Computed values

Crystal	Space group	System	Method	Electron band mass [m_e]
Pb2ZrTiO6 (PZT 50/50)	Pmm2	+1% biaxial strain in the (001) plane, other dimensions held	LDA+U	0.32
AlIn2GaO6	R3	-	GGA-PBEsol	0.24